According to PBEsol+SOC, PuRh2Si2 in I4/mmm (+2% biaxial strain in the (100) plane) (remark: not the ground state) has a density of states within about 0.2 eV of the Fermi level of 1.514 states/eV per atom, a largest spin moment on one atom of 4.575 μB and a largest orbital moment on one atom, in size of 2.593 μB. According to r2SCAN, MnCo2PtNi4 in P4/mmm has a density of states within about 0.2 eV of the Fermi level of 0.693 states/eV per atom, a spin polarisation near the Fermi level of -52.29 %, a largest spin moment on one atom of 3.567 μB and an orbital moment of the most magnetic element of 0.012 μB. According to LDA, Hf2ZrNiSi4 in Pmm2 has a density of states within about 0.2 eV of the Fermi level of 0.378 states/eV per atom. At the r2SCAN level, La2Pt4InSi3 in P-4m2 (-1% biaxial strain in the (001) plane) (remark: doubtful) shows a density of states within about 0.2 eV of the Fermi level of 0.457 states/eV per atom. According to HSE06, VTiSi4 in F222 (+3% biaxial strain in the (001) plane) has a density of states within about 0.2 eV of the Fermi level of 0.223 states/eV per atom. At the rSCAN level, Ti2PtPdGa2 in P-6m2 shows a density of states within about 0.2 eV of the Fermi level of 0.597 states/eV per atom. At the vdW-DF2 level, AuGaSe2 in C2/m (on the lattice of AuAlSe2) shows a density of states within about 0.2 eV of the Fermi level of 0.137 states/eV per atom. At the LDA level, CuAgPtNiAl4 in Pmmm shows a density of states within about 0.2 eV of the Fermi level of 0.216 states/eV per atom. According to r2SCAN, B2 HfRu in Pm-3m (+1.5% uniaxial strain along [111]) has a density of states within about 0.2 eV of the Fermi level of 0.182 states/eV per atom, a mean Fermi velocity of 7.680 10⁵ m/s, an energy relative to the unstrained cell of 2.524 meV/atom and a uniaxial stress, positive in tension of 3.298 GPa. According to r2SCAN, Sc2Cu2Al2InSn in Cmmm has a density of states within about 0.2 eV of the Fermi level of 0.428 states/eV per atom. At the PBEsol level, HfTiRuNi in P4mm shows a density of states within about 0.2 eV of the Fermi level of 0.832 states/eV per atom and a mean Fermi velocity of 3.307 10⁵ m/s. At the vdW-DF2 level, SnTaS2Te2 in P3m1 (remark: doubtful: this method may have relaxed the cell to another structure than the given one) shows a density of states within about 0.2 eV of the Fermi level of 0.905 states/eV per atom. According to LDA+SOC, V2RuNi3 in P4/mmm has a density of states within about 0.2 eV of the Fermi level of 1.260 states/eV per atom. At the AM05 level, YTaPb in P4/nmm (on the lattice of YTaGe) shows a density of states within about 0.2 eV of the Fermi level of 0.826 states/eV per atom. At the MGGAC level, Pd2Cu3In3 in P-62m shows a density of states within about 0.2 eV of the Fermi level of 0.200 states/eV per atom. According to OFR2, NbWMo in C2/m (at 16 GPa) (remark: doubtful: the average over energy may be far from the value at the Fermi level itself, and can even change the other way) has a density of states within about 0.2 eV of the Fermi level of 0.469 states/eV per atom. At the LDA level, YPtSn in F-43m shows a density of states within about 0.2 eV of the Fermi level of 1.108 states/eV per atom, a mean Fermi velocity of 2.792 10⁵ m/s, a shear modulus (Hill average) of 36.37 GPa, a Young's modulus (Hill average) of 98.41 GPa, an elastic constant C11 of 175.7 GPa and an elastic constant C12 of 79.25 GPa. At the r2SCAN level, V5Ge in Cmmm (+0.75% biaxial strain in the (100) plane) shows a density of states within about 0.2 eV of the Fermi level of 0.847 states/eV per atom, an energy relative to the unstrained cell of 1.250 meV/atom and a mean in-plane stress, positive in tension of 1.914 GPa. At the r2SCAN level, Au3InBi in P3m1 (+3% biaxial strain in the (0001) plane) shows a density of states within about 0.2 eV of the Fermi level of 0.328 states/eV per atom and a mean in-plane stress, positive in tension of 2.379 GPa. At the LDA level, Ni2Cu7 in Immm shows a density of states within about 0.2 eV of the Fermi level of 0.663 states/eV per atom. At the PBEsol level, Re2GaC in P6_3/mmc shows a density of states within about 0.2 eV of the Fermi level of 0.797 states/eV per atom. According to r2SCAN, WMoRuCu in Pmm2 (at 2.5 GPa) has a density of states within about 0.2 eV of the Fermi level of 0.702 states/eV per atom and a mean Fermi velocity of 4.203 10⁵ m/s. According to rSCAN, La4SnSe3 in I4/mmm (-2.25% uniaxial strain along [110]) has a density of states within about 0.2 eV of the Fermi level of 0.430 states/eV per atom. At the TASK level, Ni3AgSn2Sb in Cm (+3% biaxial strain in the (100) plane) shows a density of states within about 0.2 eV of the Fermi level of 0.407 states/eV per atom. At the PBEsol level, Rh7In in Fm-3m shows a density of states within about 0.2 eV of the Fermi level of 1.035 states/eV per atom, a shear modulus (Hill average) of 137.2 GPa, a Young's modulus (Hill average) of 349.9 GPa, an elastic constant C11 of 383.7 GPa, an elastic constant C12 of 197.9 GPa and an elastic constant C44 of 178.1 GPa. According to PBEsol, K2ZnCoH6 in P-3m1 has a density of states within about 0.2 eV of the Fermi level of 0.279 states/eV per atom, a spin polarisation near the Fermi level of 20.73 %, a shear modulus (Hill average) of 18.45 GPa, a Young's modulus (Hill average) of 45.70 GPa, an elastic constant C11 of 41.91 GPa and an elastic constant C12 of 15.45 GPa. At the r2SCAN level, Ti3NbN in Pm-3m shows a density of states within about 0.2 eV of the Fermi level of 0.540 states/eV per atom, a shear modulus (Hill average) of 86.74 GPa, a Young's modulus (Hill average) of 224.3 GPa, an elastic constant C11 of 263.6 GPa, an elastic constant C12 of 139.2 GPa and an elastic constant C44 of 108.4 GPa. At the HSEsol level, Zr2Ru3PdSi2Ge in Amm2 (remark: doubtful: the average over energy may be far from the value at the Fermi level itself, and can even change the other way) shows a density of states within about 0.2 eV of the Fermi level of 0.441 states/eV per atom. At the PBEsol level, CaAu3Ga in I4mm (on the lattice of SrAu3Ga) shows a density of states within about 0.2 eV of the Fermi level of 0.415 states/eV per atom. According to HSE06, TaNbSn4 in I422 (+1.5% biaxial strain in the (110) plane) has a density of states within about 0.2 eV of the Fermi level of 0.485 states/eV per atom, an energy relative to the unstrained cell of 6.968 meV/atom and a mean in-plane stress, positive in tension of 3.264 GPa. According to WC, VTiTaC3 in Imm2 has a density of states within about 0.2 eV of the Fermi level of 0.392 states/eV per atom. At the LDA level, Na4CdZnSn2 in C2/m shows a density of states within about 0.2 eV of the Fermi level of 0.276 states/eV per atom.